DFT results

transition-state theory on rev-vdW-DF2//r²SCAN+rVV10 (no better than guessing on published processes) predicts that the initial uptake of Mo(C6H6)2 with no inhibitor on clean Mo(110) vs. amorphous SiO$_2$ with 4.1 OH/nm² (partial pressure of the precursor: 10 Pa) (remark: this method missed its lab check on sticking probabilities; first steps on ideal surfaces, not a film's selectivity; one patch of a glass that a learned potential made; the limits are for a further step that takes 1 s or no time; the slab has a lower form; this approach missed its lab check on selectivity; uptake on Mo(110) may be too high; uptake on SiO2 may be too low) has a lower limit of log_10[R$_{uptake}$(Mo(110))/R$_{uptake}$(SiO$_2$)] at 150 °C of 4.5, a lower limit of log_10[R$_{uptake}$(Mo(110))/R$_{uptake}$(SiO$_2$)] at 250 °C of 4.5, a lower limit of log_10[R$_{uptake}$(Mo(110))/R$_{uptake}$(SiO$_2$)] at 350 °C of 4.4, an upper bound of log_10(r_Mo(110)/r_SiO$_2$), r = uptake rate, at 150 °C of 7.9, an upper bound of log_10(r_Mo(110)/r_SiO$_2$), r = uptake rate, at 250 °C of 9.8 and an upper bound of log_10(r_Mo(110)/r_SiO$_2$), r = uptake rate, at 350 °C of 11.1.

LAK on r²SCAN geometries gives a Zn atom (bonded to 4 O; 3.67 Å from the defect) at an O vacancy holding one H (charge -1; as H on metal; the missing O was bonded to 3 In; nearest metals In at 1.5 Å, In at 2.2 Å, Ga at 2.5 Å, In at 2.7 Å and In at 3.5 Å) in amorphous multicomponent oxide with In, Ga and Zn cations in a mole ratio of 3:1:2 (remark: such values missed their lab check; a learned potential made the glass; it may ionize in a larger cell; metals trap two of the electrons, and in HSE06 such forms are almost never as stable as charge +1; includes a lasting rearrangement of the glass) a ⁶⁷Zn quadrupole coupling C_Q (eQV_zz/h) of -12.7 MHz.

transition-state theory on rev-vdW-DF2//r²SCAN+rVV10 gives iodoethane adsorbed on bare Mo(110) slab (lateral cell area: 1.12 nm²) (remark: this method missed its lab check on desorption) a molecular desorption activation energy from the local Arrhenius slope at 250 °C of 1.33 eV, a log10(k$_{des}$/s⁻¹) for molecular desorption at 150 °C of 0.4, a log10(k$_{des}$/s⁻¹) for molecular desorption at 250 °C of 3.4, a log10(k$_{des}$/s⁻¹) for molecular desorption at 350 °C of 5.5 and a log10(k$_{des}$/s⁻¹) for molecular desorption at 450 °C of 6.9.

HSE06 (partly with r²SCAN force constants) + T-matrix and Boltzmann transport predicts that C-site Ag (AgC) in 4H-SiC (P6$_3$mc) (4H polytype, C(h) site, q = +3, no phonon-carrier scattering, directionally averaged) (remark: the same calculation in r2SCAN missed its lab check on dopants that give free carriers; the defect's scattering is probably a little low; from a small supercell, whose images affect the defect strongly) has a critical defect concentration for a 10% drop in κ$_L$ at 300 K of 2.3e+18 per cm³ and a critical defect concentration for a 50% drop in κ$_L$ at 300 K of 4.1e+19 per cm³.